Formula	System	Functional	Remark	Eigenvalue of A(²⁹Si) closest to zero [MHz]	²⁹Si hyperfine parameter A_2 (principal values ordered by magnitude) [MHz]	Silicon-29 hyperfine interaction along the principal axis of strongest coupling [MHz]
4H-SiC	Si–Ti complex (Si_C–Ti_Si), 4H polytype, charge -1, spin 1/2, on the quasi-cubic site of C and the quasi-cubic site of Si, about Cs symmetry, nucleus: Si with 4 C at 1.83 to 1.95 Å and 1 Ti at 2.64 Å, 2.64 Å from the atom with the most spin, mean of 2 alike	HSE06	rough, as it's sensitive to the k-mesh; the isotropic part lacks core polarization	-8.47	-9.21	-11.1
Si	In–Ni complex (In_Si–Ni_i), charge 0, spin 1/2, about Cs symmetry, nucleus: Si with 4 Si at 2.33 to 2.45 Å and 1 Ni at 2.37 Å, 2.37 Å from the atom with the most spin, mean of 2 alike	HSE06	the isotropic part lacks core polarization	12.1	14.0	17.3